## Ta2NbSiC4 (P3m1), (11-20) surface, 4.9 Å film
r2SCAN results
specific surface energy: 2.0 J m-2

## Au2InZn2 (P4/mbm), (100) surface plane, 3.9 Å film
PBEsol+SOC results
specific surface energy: 1.0 J m-2

## Ge2Te3 (R-3m), (11-20) surface plane, 8.1 Å film
mBEEF results
remark: doubtful: it includes the strain energy of another functional's geometry
specific surface energy: 0.1 J m-2

## AuPd3 (I4/mmm), (100) surface plane, 9.8 Å film
LDA results
remark: doubtful: it includes the strain energy of another functional's geometry
specific surface energy: 2.0 J m-2

## Zr2Ti2CrN5 (I4mm), (110) surface, 6.6 Å film
r2SCAN results
remark: not the ground state
specific surface energy: 1.3 J m-2

## Pt4V (I4/m), (110) surface plane, 13.0 Å film
BEEF-vdW results
remark: doubtful: it includes the strain energy of another functional's geometry
specific surface energy: 2.1 J m-2

## Mo3NbW (I4mm), (100) surface plane, 11.1 Å film
rev-vdW-DF2 results
remark: doubtful: it includes the strain energy of another functional's geometry
specific surface energy: 3.7 J m-2

## HfTi2Zn3 (P4/mmm), (110) surface plane, 8.9 Å film
PBEsol results
specific surface energy: 2.1 J m-2

## cobalt chromate (Cmcm), (110) surface plane, 13.4 Å film
r2SCAN results
remark: doubtful: the cell isn't fully relaxed
specific surface energy: 1.6 J m-2

## As2NaPb2Rb (P3m1), (11-20) surface plane, 6.4 Å film
MS1 results
remark: doubtful: it includes the strain energy of another functional's geometry
specific surface energy: 0.3 J m-2

## Al2Mo (Cmcm), (001) surface plane, 11.0 Å film
r2SCAN results
specific surface energy: 2.4 J m-2

## Ni5Cu (P-6m2), (11-20) surface, 6.1 Å film
PET-OMat-S (machine-learned potential) results
specific surface energy: 2.3 J m-2

## YIrSi3 (I4mm), (100) surface, 6.2 Å film
r2SCAN+SOC results
remark: doubtful: it includes the strain energy of another functional's geometry
specific surface energy: 1.3 J m-2

## B2La2N3Ni2Y (I4/mmm), (100) surface plane, 3.6 Å film
HSE06 results
remark: doubtful: it includes the strain energy of another functional's geometry
specific surface energy: 1.4 J m-2

## Pd5Au4Ag2 (P-1), (100) surface, 14.3 Å film
LDA results
remark: doubtful: it includes the strain energy of another functional's geometry
specific surface energy: 2.1 J m-2

## CoGaZr2 (P2_1/m), (010) surface plane, 5.6 Å film
r2SCAN+rVV10 results
specific surface energy: 2.2 J m-2

## InSb2Se (P-1), (010) surface plane, 14.0 Å film
HSE06 results
remark: doubtful: it includes the strain energy of another functional's geometry
specific surface energy: -0.1 J m-2

## Ta4RhCo (P4/mcc), (101) surface, 3.9 Å film
PBEsol results
specific surface energy: 2.9 J m-2

## N2SbU2 (P-3m1), (11-20) surface plane, 5.7 Å film
PBEsol results
specific surface energy: 1.4 J m-2

## zirconium titanate (I4_1md), (110) surface plane, 7.1 Å film
r2SCAN+rVV10 results
specific surface energy: 1.3 J m-2

## Ag2AlPd2 (I4/mmm), (110) surface plane, 6.1 Å film
r2SCAN results
specific surface energy: 1.3 J m-2

## Ca2GaPd6 (C2/m), (001) surface plane, 17.6 Å film
PET-MAD-S 1.6 (machine-learned potential) results
specific surface energy: 1.1 J m-2

## hexagonal niobium disilicide, (0001) surface plane, 11.0 Å film
PBEsol results
specific surface energy: 2.5 J m-2

## AgAl (P4/mmm), (100) surface plane, 7.1 Å film
HSE06 results
remark: doubtful: it includes the strain energy of another functional's geometry
specific surface energy: 0.9 J m-2